Calculated properties

- ring-closed CH(SiCl)CHCHCHCH adsorbed on the silicon-terminated (10-12) face of TaSi$_2$: rev-vdW-DF2 (remark: this method missed its lab check) E$_{form}$ using HCl, SiH$_4$, CH$_4$ and H$_2$ gases as references 3.66 eV
- an interstitial O2 molecule in amorphous Ga-Zn oxide (Ga:Zn = 1:5), at a site beside a void where it rests at charge 0 as a triplet O2 molecule, with O bonded to no metal, and O bonded to Zn at 2.46 Å, Fermi level at the conduction band minimum, against O2 gas: HSE06 (relaxed in HSE06) (remark: a learned potential made the glass; not checked against measurements, and a related check on crystals missed; without dispersion; one site in one model; includes a lasting rearrangement of the glass) formation energy in charge state -1 -0.28 eV, formation energy in charge state -2 -0.72 eV
- N on O's site in amorphous In-Ga-Zn oxide (In:Ga:Zn = 2:1:2), at an O site originally bonded to Ga at 1.94 Å, Zn at 1.98 Å, Zn at 1.99 Å, In at 2.22 Å, Fermi level at the conduction band minimum, against ½N2 and ½O2: HSE06 (relaxed in HSE06) (remark: a learned potential made the glass; not checked against measurements, and a related check on crystals missed; one site in one model) formation energy in charge state -1 3.98 eV
- Rh(CH$_2$CHCH$_2$)(CH$_2$CHCH) adsorbed on the Rh (111) facet: optB88-vdW//rev-vdW-DF2 (remark: the same calculation in rev-vdW-DF2 missed its lab check) energy of formation from Rh(s), CH$_4$(g) and H$_2$(g) 4.92 eV
- an interstitial O2 molecule in amorphous In-Ga-Zn oxide (In:Ga:Zn = 10:1:1), at a site beside a void where it rests at charge 0 as a triplet O2 molecule, with O bonded to Zn at 2.32 Å, and O bonded to no metal, Fermi level at the conduction band minimum, against O2 gas: HISS (remark: a learned potential made the glass; not checked against measurements, and a related check on crystals missed; without dispersion; one site in one model) formation energy in charge state 0 0.55 eV, formation energy in charge state -1 -0.16 eV, formation energy in charge state -2 -0.57 eV
- Ti(CH3)2Cl2 adsorbed on Al-terminated Al3Ti(110): rev-vdW-DF2 (remark: this method missed its lab check) formation energy ΔE$_f$ with respect to solid titanium and gaseous CH$_4$, HCl and H$_2$ -3.16 eV
- Ru(Me-amd)2 adsorbed on Ru(10-15), Me-amd: N,N'-dimethylacetamidinate: rev-vdW-DF2 (remark: this method missed its lab check) formation energy ΔE$_f$ with respect to solid ruthenium and gaseous CH$_4$, NH$_3$ and H$_2$ 4.80 eV
- O interstitial in amorphous In-Ga-Zn-O (In:Ga:Zn = 1:1:4), at a site where it rests at charge 0 as a peroxide ion, with O bonded to Zn at 2.09 Å, Zn at 2.48 Å, In at 2.58 Å, and O bonded to Zn at 2.07 Å, In at 2.20 Å, In at 2.23 Å, Fermi level at the conduction band minimum, against ½O2: DD-PBE0 (remark: a learned potential made the glass; not checked against measurements, and a related check on crystals missed; one site in one model) formation energy in charge state 0 1.21 eV, formation energy in charge state -2 -1.53 eV
- Mo(CH2CHCH2)(CO)2 adsorbed on Mo(111): RPBE//rev-vdW-DF2 (remark: the same calculation in rev-vdW-DF2 missed its lab check) formation energy ΔE$_f$ with respect to solid molybdenum and gaseous CH$_4$, H$_2$O and H$_2$ 5.35 eV
- F_i in amorphous InGaZnO$_4$, at a site where it rests at charge -1 as a fluoride ion, with F bonded to Ga at 2.06 Å, Ga at 2.23 Å, In at 2.24 Å, In at 2.61 Å, Fermi level at the conduction band minimum, against ½F2: HSE06 (relaxed in HSE06) (remark: a learned potential made the glass; not checked against measurements; one site in one model) formation energy in charge state -1 -2.79 eV
- amorphous indium gallium oxide (In:Ga = 1:1 in atomic ratio) with interstitial oxygen, at a site where it rests at charge 0 as a peroxide ion, with O bonded to Ga at 1.89 Å, In at 2.21 Å, and O bonded to In at 2.15 Å, Ga at 2.27 Å, In at 2.37 Å, Fermi level at the conduction band minimum, against ½O2: HISS (remark: a learned potential made the glass; not checked against measurements, and a related check on crystals missed; a single hole may be bound too weakly; one site in one model) formation energy in charge state -1 0.01 eV
- Zn(dmap) adsorbed on Ni(111), dmap: 1-dimethylamino-2-propoxide: r2SCAN+rVV10//rev-vdW-DF2 (remark: the same calculation in rev-vdW-DF2 missed its lab check) formation energy with Zn(s), CH$_4$(g), H$_2$O(g), NH$_3$(g) and H$_2$(g) as reference species 2.99 eV
- adsorbed Ti(CH$_3$CH(CH$_3$)O) on TiN(100) with mixed N/Ti termination: optB88-vdW//rev-vdW-DF2 (remark: the same calculation in rev-vdW-DF2 missed its lab check) formation energy ΔE$_f$ with respect to solid titanium and gaseous CH$_4$, H$_2$O and H$_2$ 1.52 eV
- interstitial H near the interface of SiO2 on the polar faces of 4H-SiC (model 3), 5.0 Å into the 4H-SiC from interface 1, the Si face, (0001), of 4H-SiC against SiO2, bonded to 1 C + 1 Si at charge +1, bonded to 4 Si at charge -1, Fermi level at the VBM of 4H-SiC, against H2 molecules: HISS (remark: one site in one model; its depth differs with its charge; not checked against measurements) defect formation energy in charge state -1 4.63 eV
- CCHCH$_2$CHCCHCH$_2$CO adsorbed on the Ir (111) facet: rev-vdW-DF2 (remark: this method missed its lab check) formation energy taking CH$_4$(g), H$_2$O(g) and H$_2$(g) as reference states 6.67 eV
- F on O's site in amorphous In-Zn oxide (In:Zn = 1:2), mean over sites, Fermi level at the conduction band minimum, against ½F2 and ½O2: HSE06 (relaxed in HSE06) (remark: a learned potential made the glass; not checked against measurements; the sites that gave a value needn't be typical; some sites trap no further electrons; some of its traps are shallow in r2SCAN, and may ionise in a larger cell) formation energy in charge state -1 0.62 eV
- Hf(CH$_3$NCH$_2$)(N(CH$_3$)$_2$) adsorption on Hf/N-terminated HfN(100): optB88-vdW//rev-vdW-DF2 (remark: the same calculation in rev-vdW-DF2 missed its lab check; the program warned about an electronic state) formation energy ΔE$_f$ with respect to solid hafnium and gaseous CH$_4$, NH$_3$ and H$_2$ 1.35 eV
- cyclic adsorbate cyclo[CCHCH(O)CHCH] on a W(110) slab: r2SCAN+rVV10//rev-vdW-DF2 (remark: the same calculation in rev-vdW-DF2 missed its lab check; some starts fell apart, so it may be short-lived) formation energy taking H$_2$O(g), CH$_4$(g) and H$_2$(g) as reference states 4.17 eV
- single Cl-for-O substitution in an amorphous oxide with cation composition In:Ga:Zn = 2:2:1, O site originally coordinated by Ga (1.86 Å) and two In (2.09, 2.23 Å), E$_F$ at the CBM, referenced to ½Cl$_2$ and ½O$_2$: HSE06 (relaxed in HSE06) (remark: a learned potential made the glass; not checked against measurements; one site in one model; the ion has left its site, so it's more like an interstitial near a neutral vacancy) formation energy in charge state -1 2.05 eV
- CH surface species on a NbSi$_2$(10-12) slab with silicon termination: optB88-vdW//rev-vdW-DF2 (remark: the same calculation in rev-vdW-DF2 missed its lab check) formation energy ΔE$_f$ with respect to gaseous CH$_4$ and H$_2$ 0.71 eV
- Al(C2H5)3F adsorbed on Al-terminated γ-TiAl(110): r2SCAN+rVV10//rev-vdW-DF2 (remark: the same calculation in rev-vdW-DF2 missed its lab check; the slab's lower magnetic state isn't used) formation energy ΔE$_f$ with respect to solid aluminum and gaseous CH$_4$, HF and H$_2$ 1.79 eV
- CCHCC on the Si-terminated PtSi(011) surface (axes b < a < c): RPBE//rev-vdW-DF2 (remark: the same calculation in rev-vdW-DF2 missed its lab check) formation energy ΔE$_f$ with respect to gaseous CH$_4$ and H$_2$ 8.11 eV
- CH$_3$C(CH)(CH$_3$)NH$_2$ adsorbed on the Co (0001) facet: r2SCAN+rVV10//rev-vdW-DF2 (remark: the same calculation in rev-vdW-DF2 missed its lab check) formation energy taking CH$_4$(g), NH$_3$(g) and H$_2$(g) as reference states 2.85 eV
- AlHCp adsorbed on Al/Rh-terminated RhAl(110): optB88-vdW//rev-vdW-DF2 (remark: the same calculation in rev-vdW-DF2 missed its lab check; some starts fell apart, so it may be short-lived) energy of formation from Al(s), CH$_4$(g) and H$_2$(g) 3.82 eV